First-principles data

crystal, symmetry, case, functional, remark, ⁹¹Zr anisotropic hyperfine coupling constant b (A∥ = a + 2b) [MHz]
monoclinic zirconium oxide, -, "H_i-Nb_Zr complex, charge +1, spin 1/2, about C1 symmetry, nucleus: Zr with 7 O at 2.05 to 2.26 Å, 3.54 Å from the atom with the most spin", PBEsol on HSE06 geometries, hardly checked against measurements for such a metal; the isotropic part lacks core polarization, -0.39
ordered Hf0.5Zr0.5O2, Pc, "Sc_Hf-La_Hf complex, polar orthorhombic phase, Hf and Zr in alternate (001) planes, charge -1, spin 1/2, about C1 symmetry, nucleus: Zr with 7 O at 2.02 to 2.29 Å, 2.09 Å from the atom with the most spin", HSE06, this charge is never the stable one; the isotropic part lacks core polarization, 0.71